the ionizing collision of an electron with a free CaH2 molecule producing CaH + H⁺ + 2e was studied in PBE0-D3(BJ)//ωB97X-D3(BJ) (remark: not checked against measurements), where its Eth (thermochemical, 0 K) equals 16.00 eV.
Mg_{Zn}-In_{Zn} in zincite (zinc oxide) (charge +1, atom: Mg with 4 O at 1.94 to 1.99 Å, part of the defect) was studied in PBEsol ΔSCF on r2SCAN geometries (remark: such values missed their lab check, which had only other elements; the frozen core may make Mg's shifts 10 to 20% too large), where its Mg 2p core-level shift with respect to Mg_Zn in the 0 charge state equals 0.48 eV.